DFT results

compound; symmetry; system; method; result
Pb₄Si₃; R3m; -; PBEsol; cell volume per atom 30 A^3/atom
triclinic CuWO₄; -; +3% [001] uniaxial strain; vdW-DF-C09; DOS near EF (about ±0.4 eV) 0.367 states/eV per atom
Zr₈NiPdGa₂; P422; -; MACE-MPA-0 (machine-learned potential); lowest ω_opt(Γ) (< 0 if imaginary) 78.33 cm-1
Zr₃Ir₂PdGaAl₂; Amm2; lattice parameters set to Ti₃Ir₂PdGaAl₂ values; PBEsol; "R(589 nm) 53.87 %; real part of the complex refractive index at 589 nm 3.851; Im(ñ) at 589 nm 3.140; real part of the complex refractive index at 193 nm 1.831; Im(ñ) at 193 nm 2.735"